PBEsol predicts that BaSb2O6 (space group P-31m) (+1.6% biaxial strain in the (0001) plane) has an energy relative to the unstrained cell of 6.088 meV/atom and a mean in-plane stress, positive in tension of 3.864 GPa.
PBEsol predicts that Sn3Se2Te (space group No. 164) (+1.5% biaxial strain in the (0001) plane) has an energy relative to the unstrained cell of 2.534 meV/atom and a mean in-plane stress, positive in tension of 1.049 GPa.
MACE-MPA-0 (machine-learned potential) predicts that YInAlN3 (space group No. 156) (-1% biaxial strain in the (0001) plane) has an energy relative to the unstrained cell of 2.737 meV/atom and a mean in-plane stress, positive in tension of -3.687 GPa.
SevenNet-l3i5 (machine-learned potential) gives Mg3CdS4 (space group No. 215) (-4.5% biaxial strain in the (111) plane, other dimensions held) an energy relative to the unstrained cell of 41.05 meV/atom and a mean in-plane stress, positive in tension of -6.725 GPa.
PBEsol predicts that Cu2CdSnO4 (space group No. 12) (-1% biaxial strain in the (001) plane) has an energy relative to the unstrained cell of 2.068 meV/atom and a mean in-plane stress, positive in tension of -2.240 GPa.
PBE predicts that TiSi2O6 (space group No. 21) (+2% biaxial strain in the (001) plane, other dimensions held) has an energy relative to the unstrained cell of 8.334 meV/atom and a mean in-plane stress, positive in tension of 4.384 GPa.
PBEsol predicts that Ga2Al2GeO8 (space group No. 12) (+2% uniaxial strain along [001]) has an energy relative to the unstrained cell of 3.214 meV/atom and a uniaxial stress, positive in tension of 5.152 GPa.
PBE predicts that HfWO5 (space group No. 6) (+2.25% uniaxial strain along [100]) has an energy relative to the unstrained cell of 2.605 meV/atom and a uniaxial stress, positive in tension of 2.692 GPa.
GFN1-xTB (tight binding) predicts that rutile ruthenium oxide (-3.6% biaxial strain in the (001) plane, other dimensions held) has an energy relative to the unstrained cell of 34.49 meV/atom and a mean in-plane stress, positive in tension of -16.34 GPa.
vdW-DF-C09 gives WMoS2Se2 (space group No. 156) (-0.75% biaxial strain in the (0001) plane) (remark: doubtful: it includes the strain energy of another functional's geometry) an energy relative to the unstrained cell of 3.957 meV/atom.
PET-OMAD-S (machine-learned potential) gives PbSi3CGe3 (space group No. 25) (+1% biaxial strain in the (100) plane) an energy relative to the unstrained cell of 1.303 meV/atom and a mean in-plane stress, positive in tension of 1.051 GPa.
MACE-MPA-0 (machine-learned potential) gives MnFeNi6 (space group No. 123) (+0.5% biaxial strain in the (100) plane) an energy relative to the unstrained cell of 0.480 meV/atom and a mean in-plane stress, positive in tension of 1.343 GPa.
PBEsol gives lithium indate (space group No. 141) (+2.4% biaxial strain in the (001) plane, other dimensions held) an energy relative to the unstrained cell of 11.13 meV/atom and a mean in-plane stress, positive in tension of 6.802 GPa.
PBE+rVV10L gives Cu3CoNi2P3 (space group No. 38) (-1.5% biaxial strain in the (010) plane, other dimensions held) (remark: doubtful: it includes the strain energy of another functional's geometry) an energy relative to the unstrained cell of 3.145 meV/atom.
CHGNet 0.3.0 (machine-learned potential) predicts that cubic perovskite barium metastannate (+1% uniaxial strain along [111]) has an energy relative to the unstrained cell of 0.587 meV/atom and a uniaxial stress, positive in tension of 1.274 GPa.
PET-OMAD-S (machine-learned potential) gives NiAuMg2 (space group No. 123) (+0.5% biaxial strain in the (110) plane) (remark: doubtful: it relaxed to a cell whose proportions differ from the given one's by over 8%) an energy relative to the unstrained cell of 0.165 meV/atom and a mean in-plane stress, positive in tension of 0.343 GPa.